When Y on the Ti site in titanium disilicide [Fddd] (rich limits set by the pure elements or spontaneous vacancies, ignoring other compounds) is calculated with RPBE on r²SCAN geometries (remark: not checked against measurements), the heat of solution of bulk yttrium at the Ti-rich limit is 2.03 eV and the heat of solution of bulk yttrium at the Si-rich limit is 0.48 eV.
When Fe on the Si site in 4H-silicon carbide (on the hexagonal site of Si, net spin 4 μB at charge 0 and 5 μB at charge -1) is calculated with HISS, the ΔQ (0/-1) is 0.65 amu^½ Å and the maximum ionic displacement between the 0 and -1 charge states is 0.06 Å.
When a single interstitial La atom in a-ZrSiO4 (mean over cells' lowest sites) is calculated with HSE06 on r²SCAN geometries (remark: not checked against measurements; a learned potential made the glass; charge or spin leaves the guest in some cells), the (3+/2+) triple donor level above the valence band is 4.06 eV.
We ran r²SCAN on an H on metal at interstitial H (charge -1) in amorphous In-Ga-Zn oxide (In:Ga:Zn = 1:2:1) (remark: such values missed their lab check, which had only other elements; a learned potential made the glass; most sites include a lasting rearrangement of the glass; most sites probably have a lower form) and found that its site-averaged ²H quadrupolar coupling magnitude abs(C_Q) over 3 sites bonded to 1 In is 0.058 MHz and its mean magnitude of the nuclear quadrupole coupling constant C_Q of ²H over the 3 sites bonded to 1 In and 1 Ga is 0.078 MHz.
We ran G0W0@ωB97X-D3(BJ)//ωB97X-D3(BJ) on gaseous FeI2 (name: iron diiodide) (remark: not checked against measurements) and found that its IE of occupied level 7, numbered from the top with degenerate levels merged is 11.7 eV, its IE of occupied level 8, numbered from the top with degenerate levels merged is 12.2 eV, its IE of occupied level 9, numbered from the top with degenerate levels merged is 13.1 eV, its IE of occupied level 10, numbered from the top with degenerate levels merged is 14.1 eV, its IE of occupied level 11, numbered from the top with degenerate levels merged is 14.6 eV and its IE of occupied level 12, numbered from the top with degenerate levels merged is 14.8 eV.
We ran LC-ωPBE-D3(BJ)/SMD//B3LYP-D4 on acid hydrolysis of the In–P bond in the InP cluster model InCl2(H2O)-PH2 by aqueous H3O⁺ (3 further explicit waters, etchant at 1 mol/L, hydrolysis) (remark: this method missed its lab check; the metal has fewer neighbors than in many solids, so may react far more easily than its film; the metal may hold too few waters; ωB97M-V's barriers on metals are below measured ones) and found that its Gibbs free energy barrier at 25 °C (largest rise from the reactants or any preceding minimum) is 53.9 kJ/mol and its common logarithm of the transition-state theory (TST) rate per bond per second in 1 molar etchant at 25 °C is 3.4.
We ran HSE06-D3(BJ)//r²SCAN+rVV10 on the reaction H2S(g) → SH* + H* (dissociative adsorption; SH goes to the In atom and H to the P atom) at two bonded surface atoms (bare In and bare P) on clean InP(111)A-2×2 (1.80 nm² cell) (remark: r2SCAN+rVV10 missed its lab check on barriers) and found that its transition-state energy relative to the adsorbed state is 0.49 eV, its ΔETS with reactants at infinite separation as reference is 0.01 eV and its reverse barrier is 1.09 eV.
We ran r²SCAN+rVV10 on the ligand transfer F* + HCl → Cl* + HF, which hands Cl to a top Hf atom (originally bonded to 6 F) on HfOF2 in the amorphous phase (1.39 nm² cell) (remark: one site of one small amorphous model) and found that its transition-state Bader charge of the reacting F atom is -0.69 e, its transition-state Bader charge of the reacting Hf atom is 2.89 e, its transition-state Bader charge of the reacting H atom is 0.55 e and its transition-state Bader charge of the reacting Cl atom is -0.52 e.
When Co diffusing by the vacancy mechanism in niobium trialuminide [I4/mmm] (on Al's site, paired with a vacancy of Al, rich limits set by the pure elements or spontaneous vacancies, ignoring other compounds) is calculated with optB86b-vdW on r²SCAN geometries (remark: the same calculation in r2SCAN missed its lab check; diffusion in real samples may be far faster), the Ea for diffusion, equilibrium cv, Nb-rich is 2.97 eV and the Ea for diffusion, equilibrium cv, Al-rich is 3.53 eV.
When N on the O site in zircon (ZrSiO4) (with the pure elements as reservoirs) is calculated with r²SCAN with HSE06 band edges (remark: not checked against measurements), the formation energy with the Fermi level at midgap is 4.61 eV and the q minimizing the formation energy E_f(q) at EF = Eg/2 above the VBM is -1 e.
We ran HSE on Nb on the Cd site in Mg3CdTe4 [P-43m] (an ordered alloy) (remark: a charge may not be stable) and found that its most positive stable charge is 2 e.
When an O atom (bonded to 1 In and 3 Zn; 3.31 Å from the defect) at an O vacancy (charge +2; the missing O was bonded to 2 In and 1 Zn; nearest metals Zn at 2.3 Å, In at 2.3 Å, In at 2.8 Å, In at 3.1 Å and In at 3.2 Å) in amorphous mixed oxide of indium, gallium and zinc in the atomic proportions 2:1:3 is calculated with r²SCAN (remark: not checked against measurements; a learned potential made the glass; without the cell's charged background, about 0.2 eV higher per unit of positive charge; with the core hole its sign may differ), the initial-state oxygen 1s core-electron binding energy minus its mean value in the film without defects is 0.20 eV and the change in the atom's initial-state O 1s binding energy on introducing the defect is 0.03 eV.
We ran r²SCAN on an In atom (bonded to 6 O; 3.45 Å from the defect) at interstitial H (charge -1; as H on metal; nearest metals Ga at 1.6 Å, In at 2.1 Å, In at 2.6 Å, In at 3.2 Å and In at 3.5 Å) in amorphous indium gallium oxide with an atomic In:Ga ratio of 2:1 (remark: not checked against measurements; a learned potential made the glass; usually not the lowest form at this charge; without the cell's charged background, about 0.2 eV higher per unit of positive charge; with the core hole its sign may differ) and found that its initial-state indium 1s core-electron binding energy minus its mean value in the film without defects is -0.12 eV and its change in the atom's initial-state In 1s binding energy on introducing the defect is 0.00 eV.
When the recoil ejection of F from the surface of initially bare TiN(100), then modified (N replaced by 3 F: 2.8 per nm²) (kick along the outward normal to the F atom, which has 4 F-Ti bonds to the surface and lies 2.13 Å below the highest atom, 0.71 nm² cell at 0 K) is calculated with r²SCAN, the average F-Ti bond length to the surface before the kick is 2.24 Å, the Bader partial charge on the recoil fluorine atom before it is kicked is -0.82 e and the avg. Bader charge (bonded Ti neighbors, pre-kick) is 1.78 e.
We ran r²SCAN on substitutional La in cubic diamond (carbon) (neutral, 1 unpaired electron) (remark: rough, as its electronic state depends on the k-points) and found that its d(La–C) to the closest C atom is 1.97 Å and its distance from La to each of its 2nd to 4th closest C neighbours is 2.06 Å.
We ran PW6B95-D3(BJ)//ωB97X-D3(BJ) on the entrance-channel complex of the gas-phase ZrHCl3 + AlH3 → ZrH2Cl2 + AlH2Cl exchange reaction (singlet) (remark: not checked against measurements) and found that its H(298 K) − ΣH(free reactants, 298 K) is -165.5 kJ/mol.